- clean (100) surface of germanium with p(2×2) ordering of buckled dimers, surface Ge atom (bonded to 3 Ge, and to Hf of the adsorbate; 0.3 Å below the adsorbate-free surface's top heavy atom) beside the adsorbed product of the step HfCl4 → HfCl3* + Cl*, 0.78 nm⁻² coverage: r2SCAN ΔSCF on r2SCAN+rVV10 geometries (remark: its lab check passed, but had no case like this; a 3p hole stands in for the 3d one; the product may have lower forms) Ge 3d5/2 core ionization energy (relative to the vacuum level of the surface with no adsorbate, calibrated using one experimental peak) 33.50 eV, Ge 3d5/2 binding energy shift relative to the substrate peak -0.30 eV, initial-state Ge 3d5/2 chemical shift referenced to the substrate signal -0.27 eV, final-state component of the Ge 3d5/2 CLS (referenced to the substrate line) -0.03 eV